First-principles data

With optPBE-vdW, we obtain for MnAl2 (P4/mmm) a magnetic moment per atom of 0.43 Bohr magnetons per atom.
Calculations on C10H24N2NiO6 (C2) (at a pressure of 3 GPa) with SCAN yield a magnetic moment per atom of 0.05 Bohr magnetons per atom.